Computed values

Formula & Symmetry & Case & Method & Remark & Result \\
\hline
C$_{12}$H$_{17}$N$_{4}$O$_{6}$P & #31 & - & r2SCAN+rVV10 & - & 2p orbital population per C atom (occupied states) 2.7; barycentre of the filled part of the C 2p band referenced to the valence band edge E$_{v}$ -5.35 eV; 1s orbital population per H atom (occupied states) 0.6; barycentre of the filled part of the H 1s band referenced to the valence band edge E$_{v}$ -6.38 eV; 3p orbital population per P atom (occupied states) 1.5; barycentre of the filled part of the P 3p band referenced to the valence band edge E$_{v}$ -4.76 eV \\
Ca$_{6}$Te$_{5}$ & #12 & - & r2SCAN+rVV10 shifted to the HSE06 gap & - & refractive index n (λ → ∞) 2.79; electronic contribution to the dielectric constant 7.77; index of refraction at 589 nm 2.05; long-wavelength Δn 0.027; optical anisotropy Δn (589 nm) 0.618; lowest photon energy with direct absorption coefficient α$_{dir}$ ≥ 1 μm⁻¹ 1.01 eV \\
Ca$_{8}$Mg$_{2}$Sn & #71 & - & r²SCAN & - & Ca 3d projected DOS at the Fermi level (states/eV per Ca atom) 0.55; Sn 5s projected DOS at the Fermi level (states/eV per Sn atom) 0.004; Sn 5p projected DOS at the Fermi level (states/eV per Sn atom) 0.16 \\
ordered Ba$_{0.25}$Ca$_{0.75}$ & #225 & - & r²SCAN & metallic, and in good metals electrons carry most of the heat & Pugh's ductility index (B/G) 1.62; longitudinal wave speed c$_{L}$ 3.40 km s⁻¹; v$_{t}$ 1.98 km s⁻¹; average elastic wave velocity v$_{m}$ 2.20 km s⁻¹; characteristic Debye temperature Θ 181 K; minimal lattice thermal conductivity (k$_{min}$) 0.31 W/(m K) \\
LaTaO$_{4}$ & #36 & - & r²SCAN & - & electron effective mass along a 1.0 m_0; effective electron mass in the b direction 2.3 m_0; electron effective mass along c 2.4 m_0 \\
CaAu$_{2}$F$_{8}$ & #97 & - & HSE & - & calculated band gap E$_{g}$ 4.19 eV \\
MnCu$_{6}$Al & #187 & - & r²SCAN & - & ⟨V$_{Bader}$⟩(Mn) 11.1 Å3; ⟨V$_{Bader}$⟩(Cu) 13.2 Å3; ⟨V$_{Bader}$⟩(Al) 7.4 Å3 \\
BaGdCuO$_{2}$(BO$_{3}$) & #100 & - & r2SCAN+U & - & closest B–O contact distance 1.38 angstrom; closest Cu–O contact distance 1.92 angstrom; closest Gd–O contact distance 2.43 angstrom; closest Ba–O contact distance 2.77 angstrom \\
Pt3O4 & Pm-3n & - & r²SCAN & - & optical absorption per unit volume of a small spherical particle in water between 400 and 700 nm 23 μm²/μm³; optical absorption per unit volume of a small spherical particle in water between 700 and 1350 nm 15 μm²/μm³ \\
CaNiPt & #74 & - & r²SCAN & - & resistivity × MFP, worst axis 12.7 ×10⁻¹⁶ Ω m² \\
Y$_{3}$Ga$_{7}$Al$_{2}$ & #65 & - & r²SCAN & - & interband contribution to ε$_{2}$ at 0.5 eV 77; interband contribution to ε$_{2}$ at 0.75 eV 59; interband contribution to ε$_{2}$ at 1 eV 41; interband contribution to ε$_{2}$ at 1.25 eV 37; interband contribution to ε$_{2}$ at 1.5 eV 33; interband contribution to ε$_{2}$ at 2 eV 29 \\
CaCoIrAs$_{2}$ & #119 & - & r²SCAN & - & average partial charge on calcium by Bader partitioning 1.43 e; average partial charge on cobalt by Bader partitioning 0.20 e; average partial charge on iridium by Bader partitioning -0.80 e; average partial charge on arsenic by Bader partitioning -0.42 e \\
Mn3FeRh12 & P4/mmm & - & r²SCAN & - & resistivity × MFP, worst axis 10.5 ×10⁻¹⁶ Ω m²; transport spin polarization -4 % \\
SrPt$_{3}$Ga$_{4}$ & #123 & - & r²SCAN & - & Sr 4d projected DOS at the Fermi level (states/eV per Sr atom) 0.45; Pt 5d projected DOS at the Fermi level (states/eV per Pt atom) 0.25; Ga 4s projected DOS at the Fermi level (states/eV per Ga atom) 0.065; Ga 4p projected DOS at the Fermi level (states/eV per Ga atom) 0.36 \\
InGa$_{2}$Sn & #63 & 119Sn Mössbauer effect & r²SCAN & - & Sn Mössbauer isomer shift with respect to CaSnO$_{3}$ or SnO$_{2}$ 2.46 mm/s; nuclear quadrupole splitting of Sn 0.23 mm/s; EFG V$_{zz}$ (Sn) -2.55 ×10²¹ V/m²; Sn quadrupolar asymmetry parameter η$_{Q}$ 0.64 \\
La$_{3}$CoSn$_{3}$ & #12 & - & r²SCAN & - & net spin moment 0.00 μ_B/atom \\